Simulation summary

[HSEsol] Sr₃AsSb in Pmmn, #59, (100)-oriented surface, film thickness 9.5 Å: ionisation energy = 3.34 eV
[DFT (r2SCAN)] LiCl, (110) film, approx. thickness 12 Å, Cu instead of the outermost Li: ionisation energy = 6.79 eV
[DFT (LDA)] ZrPt₂Se₄Te₂ in Cm, #8, sheet, 1-layer (remark: doubtful): ionisation energy = 4.94 eV
[r²SCAN+D3(BJ)-ATM] ordered Cd₀.₂₅Zn₀.₇₅Se₀.₅Te₀.₅ in P3m1, #156, (112̄0)-oriented surface, film thickness 8.4 Å: ionisation energy = 5.71 eV
[DFT (r2SCAN)] RbGdTe4 in P4/nbm, (100) surface, 10.1 Å film: ionisation energy = 4.72 eV
[DFT-PBEsol] Ba2Se3 in Cmc21, (010) surface, 8.8 Å film: ionisation energy = 5.22 eV
[HSE03] AlVO4 in Cmcm, (110) surface, 9.1 Å film: ionisation energy = 8.76 eV
[LAK] BiSbSe₂Te in P2₁/m, #11, sheet, 2 layers thick: ionisation energy = 5.53 eV
[hybrid DFT (HSE06)] Al₂BPAs₂ in P3m1, #156, (112̄0)-oriented surface, film thickness 5.6 Å: ionisation energy = 5.15 eV
[hybrid DFT (HSE06)] In₂SiS₃ in P1̄, #2, sheet, 3 layers thick: ionisation energy = 5.11 eV
[vdW-DF3-opt1] In2Ga3AsSb4 in Imm2, (100) surface, 8.7 Å film: ionisation energy = 4.68 eV
[DFT (r2SCAN)] In4P2AsSb in P3m1, (11-20) surface, 6.4 Å film: ionisation energy = 5.33 eV
[HISS] RbLiCdS₂ in C2/m, #12, (010)-oriented surface, film thickness 8.4 Å: ionisation energy = 5.51 eV
[hybrid DFT (HSE06)] ordered Mg₀.₂Cd₀.₈Se₀.₂Te₀.₈ in Cm, #8, (010)-oriented surface, film thickness 9.1 Å: ionisation energy = 6.00 eV
[DFT (r2SCAN)] NaSe in P6₃/mmc, #194, (112̄0)-oriented surface, film thickness 7.0 Å: ionisation energy = 4.39 eV
[r²SCAN+rVV10] ordered CdSe₀.₅Te₀.₅ in Pmn2₁, #31, (100)-oriented surface, film thickness 4.5 Å: ionisation energy = 5.82 eV